trigonal ordered W0.5Mo0.5Se0.25Te1.75 (P3m1), -3% biaxial strain in (0001), no Poisson relaxation; HSE06@PBE; calculated band gap 0.88 eV
monoclinic Ge1 N4 Si1 Sn1 (Pm), under biaxial strain of -1% in the (001) plane; HSE06@PBE; calculated band gap 2.88 eV
orthorhombic Li1 Sb1 Se2 (Pmmn); r²SCAN (remark: doubtful: the gap is so narrow that the bands may be crossed or inverted); calculated band gap 0.14 eV
rhombohedral Al1 O3 Ti1 (R3c); GGA-PBEsol; calculated band gap 0.00 eV